{"formula": "Ru(acac)3* → Ru(CH₃C(O)CHC(CH₂)O)(acac)2* + H* step on ruthenium (0001) bearing 23.9 adsorbed B atoms per nm²", "case": "1.59 nm² cell, acac: acetylacetonate", "xc": "harmonic transition-state theory on optB88-vdW//rev-vdW-DF2", "remark": "the same calculation in rev-vdW-DF2 missed its lab check on clean surfaces' barriers; the surface itself rearranges; the layer rearranges into a lower form than its reference; the search may have missed a lower arrangement of the layer; may be too fast, as any rise to the separated fragments isn't counted", "log10 kf(200 °C) in s⁻¹": 1.3, "log10 kf(300 °C) in s⁻¹": 3.3, "log10 kf(400 °C) in s⁻¹": 4.8, "log10 of the reaction probability per gas-surface collision at 300 °C": -2.1}
{"formula": "the reaction SiH2Cl2* → SiH2Cl* + Cl* on Ni/Si-terminated NiSi(111) precovered with 1.9 dmap per nm²", "case": "1.54 nm² cell, dmap: 1-dimethylamino-2-propoxide", "xc": "harmonic transition-state theory on optB88-vdW//rev-vdW-DF2", "remark": "the same calculation in rev-vdW-DF2 missed its lab check on clean surfaces' barriers; an adsorbed state may be short-lived; only a state on top of the layer, and a chemisorbed one may have been missed; the layer has a lower arrangement that the search missed; the barrier may be too high, as the path starts above the reactants' lowest state; only an estimate, as no saddle converged", "log10 kf(200 °C) in s⁻¹": 6.0, "log10 kf(300 °C) in s⁻¹": 7.0, "log10 kf(400 °C) in s⁻¹": 7.7}